DFT results

[r2SCAN meta-GGA] amorphous iron-tungsten-boron (56 at.% Fe, 14 at.% W and 30 at.% B) (remark: a learned potential made the glass): mass density = 9.560 g cm⁻³, mean coordination = 11.8, bond length averaged over all bonds = 2.459 Å, ΔE_form = 0.0397 eV atom⁻¹
[r2SCAN+rVV10] non-crystalline Zr16Ti10.5Hf3.7Y3.7O66 (remark: a learned potential made the glass): mass density = 5.414 g cm⁻³, elastic modulus = 126 GPa, mean cation coordination number = 6.27, bond length averaged over all bonds = 2.099 Å, ΔE_form = -3.58 eV atom⁻¹
[r2SCAN+rVV10] non-crystalline Ga22.1Sn12.9Zn3O62 (remark: a learned potential made the glass): mass density = 5.794 g cm⁻³, elastic modulus = 118 GPa, mean cation coordination number = 5.00, bond length averaged over all bonds = 1.965 Å, ΔE_form = -1.86 eV atom⁻¹
[a learned potential] non-crystalline germanium-arsenic-sulfur (28 at.% Ge, 27 at.% As and 45 at.% S): mass density = 3.451 g cm⁻³, atomic number density ρ_0 = 37.79 atoms/nm³, mean coordination number ⟨r⟩ = 2.809
[r2SCAN+rVV10] a-Si0.78Sr0.22OxNy (N/(N+O) = 0.59) (remark: a learned potential made the glass): mass density = 3.194 g cm⁻³, elastic modulus = 114 GPa, mean cation coordination number = 4.57, bond length averaged over all bonds = 2.020 Å, ΔE_form = -1.90 eV atom⁻¹
[r2SCAN meta-GGA] amorphous Co70B22Mo8 (remark: a learned potential made the glass): mass density = 8.515 g cm⁻³, mean coordination = 12.2, bond length averaged over all bonds = 2.422 Å, ΔE_form = 0.0369 eV atom⁻¹
[r2SCAN+rVV10] non-crystalline Al14.5Hf9.3Nb6.9Si3.8O65.4 (remark: a learned potential made the glass): mass density = 5.254 g cm⁻³, elastic modulus = 124 GPa, mean cation coordination number = 5.23, bond length averaged over all bonds = 1.923 Å, ΔE_form = -3.23 eV atom⁻¹
[r2SCAN+rVV10] amorphous Nb53Ga33Ti14 oxide (remark: a learned potential made the glass): mass density = 4.462 g cm⁻³, elastic modulus = 78.7 GPa, mean cation coordination number = 5.23, bond length averaged over all bonds = 1.932 Å, ΔE_form = -2.66 eV atom⁻¹
[r2SCAN+rVV10] non-crystalline Ge21.2Zr7Ta3Bi2O66.8 (remark: a learned potential made the glass): mass density = 4.728 g cm⁻³, elastic modulus = 63.6 GPa, mean cation coordination number = 4.69, bond length averaged over all bonds = 1.908 Å, ΔE_form = -2.23 eV atom⁻¹
[r2SCAN+rVV10] non-crystalline germanium-antimony-selenium (27 at.% Ge, 22 at.% Sb and 51 at.% Se) (remark: a learned potential made the glass): mass density = 5.014 g cm⁻³, elastic modulus = 23.9 GPa, mean coordination = 2.81, bond length averaged over all bonds = 2.554 Å, ΔE_form = -0.128 eV atom⁻¹
[r2SCAN+rVV10] non-crystalline Al31Sr7.3Si4.7O44.4N12.5 (remark: a learned potential made the glass): mass density = 3.378 g cm⁻³, elastic modulus = 127 GPa, mean cation coordination number = 4.71, bond length averaged over all bonds = 2.015 Å, ΔE_form = -2.77 eV atom⁻¹
[r2SCAN+rVV10] non-crystalline Y-doped HfO2 (23 cation % Y) (remark: a learned potential made the glass): mass density = 8.460 g cm⁻³, elastic modulus = 147 GPa, mean cation coordination number = 6.39, bond length averaged over all bonds = 2.154 Å, ΔE_form = -3.78 eV atom⁻¹
[a learned potential] non-crystalline gallium-germanium-arsenic-tellurium-selenium (13 at.% Ga, 18 at.% Ge, 27 at.% As, 34.4 at.% Te and 7.6 at.% Se): mass density = 5.044 g cm⁻³, atomic number density ρ_0 = 32.92 atoms/nm³, mean coordination number ⟨r⟩ = 3.043
[r2SCAN+rVV10] non-crystalline Si30.7Mg9.7O37N22.7 (remark: a learned potential made the glass): mass density = 2.793 g cm⁻³, elastic modulus = 139 GPa, mean cation coordination number = 4.21, bond length averaged over all bonds = 1.794 Å, ΔE_form = -2.20 eV atom⁻¹
[r2SCAN+rVV10] non-crystalline Si22.9B8.6Al2.5Zn1.8O64.2 (remark: a learned potential made the glass): mass density = 2.245 g cm⁻³, elastic modulus = 49.9 GPa, mean cation coordination number = 3.76, bond length averaged over all bonds = 1.597 Å, ΔE_form = -2.82 eV atom⁻¹
[r2SCAN+rVV10] amorphous Sn66Ga19Mg8W7 oxide (remark: a learned potential made the glass): mass density = 6.294 g cm⁻³, elastic modulus = 126 GPa, mean cation coordination number = 5.60, bond length averaged over all bonds = 2.026 Å, ΔE_form = -1.89 eV atom⁻¹